Computed values

* AlOs (Pm-3m, #221), Ta_Os center: optB86b-vdW on r²SCAN geometries (remark: not checked against measurements) defect formation energy of dissolved Ta, chemical potentials fixed by bulk Ta and bulk Os 0.41 eV
* a-InGaZnO4 obtained at a quenching rate of 270 K ps⁻¹, Ga atom (neighbours O at 1.82, 1.92, 1.95, 2.00 and 2.02 Å; nearest metal Ga at 2.78 Å; 6.78 Å from the defect) at an O vacancy holding one H (charge 0; as H on metal; the missing O was bonded to 2 In, 1 Ga and 1 Zn; nearest metals Ga at 1.8 Å, Zn at 2.0 Å, In at 2.3 Å, In at 3.6 Å and In at 3.7 Å): r²SCAN (remark: a learned potential made the glass; this form is never the stable one in HSE06) l = 0 component of the spin population in the atom's PAW augmentation sphere 0.004 electrons, on-site p spin magnetisation within the PAW radius 0.004 electrons, local d spin magnetization in the PAW sphere 0.002 electrons
* the reaction CH3CH2I* → CH2CH2I* + H* on Ru(0001) precovered with 1.3 hfac per nm², 1.59 nm² cell, hfac: hexafluoroacetylacetonate: rev-vdW-DF2 (remark: this method missed its lab check on clean surfaces' barriers; a reactant or product has no intact minimum; the clean surface's cell may differ in width; the clean surface's value is doubtful; further bonds break past the saddle) E_TS(covered) − E_TS(clean), both relative to the gas phase -0.17 eV
* 5-atom Re cluster on a free-standing MoS2 monolayer with 1/16 of the top-layer S atoms removed, minimum-energy configuration found, non-reacted with the surface: r²SCAN+rVV10 (remark: this method missed its lab check; rests on an intact structure that is metastable against reacting with the surface) per-atom energy with the bulk metal as zero 2.82 eV, E_bind per atom, free-atom reference (positive = stable) 5.14 eV
* Ga dangling bond (backed by two As and one O) with an added Cl near the Al2O3/cation-terminated In0.5Ga0.5As(001) interface, interface 2: In0.5Ga0.5As(001)/Al2O3, lower In0.5Ga0.5As face, cation termination, 0.3 Å into In0.5Ga0.5As: HSE (remark: one site in one model; the site was built around H, so may be tight; a lower structure may be missing; the passivant also bonds to other atoms; not checked against measurements) energy required to remove the Cl atom to a free neutral atom at fixed defect charge 0 3.85 eV, binding energy relative to an isolated Cl atom (positive if bound) with the Fermi level at the valence band maximum of In0.5Ga0.5As 2.68 eV, binding energy with respect to free atomic chlorine for a mid-gap Fermi level in In0.5Ga0.5As (positive means favourable) 2.94 eV, energy cost of removing the bound Cl as a free atom with E_F at the conduction band edge of In0.5Ga0.5As 3.20 eV
* (CH3)2NNH2* decomposition to CH3N(CH2)NH2* + H* over Rh(111) in the presence of coadsorbed ethylcyclopentadienyl (EtCp) at 1.9 nm⁻², supercell area of 1.57 nm²: RPBE//rev-vdW-DF2 (remark: any barrier to entering the layer is left out) E_TS relative to the gas-phase reactant 1.07 eV
* diamond cubic Si (Fd-3m), Au on Si's site next to interstitial Fe, charge 0, spin 3/2, about Cs symmetry, nucleus: Si with 3 Si at 2.34 to 2.39 Å, 1 Au at 2.47 Å and 1 Fe at 2.57 Å, 2.57 Å from the atom with the most spin, mean of 2 alike: r²SCAN on HSE06 geometries ∫(ρ↑ − ρ↓) dV over the atom's Voronoi cell -0.003 electrons
* Al2SbAs (P-4m2), P on As's site, an ordered alloy: r²SCAN+rVV10 Q_Bader(P), q = 0 -2.17 e